bare amorphous InGaZnO4, etch step *Zn + *OH + HF(g) → *Zn-F + H2O(g) (HF turning OH into H2O, with its F going to Zn; once the site has reacted with 1 HF), 1.16 nm² cell
functional: rev-vdW-DF2//r²SCAN+rVV10
remark: not checked against measurements; one patch of a glass that a learned potential made; other bonds change too
ΔE_rxn (separated reactants → separated products): 0.44 eV
energy of the adsorbed product state with respect to the separated reactants: -1.01 eV
product desorption energy: 1.45 eV